DFT results

MgYNi2Si2 [P-3m1], (11-20) surface, 6.0 Å film by r2SCAN -> E_surf 1.61 J m-2
Ta5NbMo6 [Immm], (001) surface, 20.3 Å film by HSE06 (remark: doubtful: it includes the strain energy of another functional's geometry) -> E_surf 2.99 J m-2
ScTi₂Sb [#63], (010) surface plane, 9.8 Å film by r2SCAN -> E_surf 1.04 J m-2
TiSi [#65], (010) surface plane, 12.4 Å film by LDA (remark: doubtful: it includes the strain energy of another functional's geometry) -> E_surf 1.55 J m-2